Simulation summary

crystal, symmetry, system, theory, remark, result
MgSn₂TeO₆, #225, -, DFT (r2SCAN), -, ρ 6.443 g/cc; average nearest-neighbor distance ⟨dNN⟩ 2.107 angstrom; a-axis lattice constant 7.939 angstrom; mean bond length between the Sn site and its 12 nearest neighbours 2.808 angstrom
MgCu4Sn, F-43m, -2% uniaxial strain along [110], DFT (r2SCAN), -, ρ 7.793 g/cc; average nearest-neighbor distance ⟨dNN⟩ 2.578 angstrom; minimum first-shell distance around Sn 2.859 angstrom; maximum distance from Sn to its first-shell neighbors 3.033 angstrom; average transverse strain 0.535 %
La2FeAlO6, I4/m, -3% biaxial strain in the (110) plane, DFT (PBE), "doubtful: the cells may be in different spin or electronic states, so their differences needn't come from the stated change", ρ 6.945 g/cc; average nearest-neighbor distance ⟨dNN⟩ 2.008 angstrom; minimum first-shell distance around Fe 1.897 angstrom; maximum distance from Fe to its first-shell neighbors 1.982 angstrom; out-of-plane strain normal to (110) 1.491 %
Ru₂Pt₂GeSi₃, #6, -, DFT (PBE), -, ρ 10.54 g/cc; average nearest-neighbor distance ⟨dNN⟩ 2.445 angstrom; a-axis lattice constant 5.646 angstrom; unit-cell edge length b 3.233 angstrom; unit-cell parameter c 6.464 angstrom; β (conventional cell) 90.25 °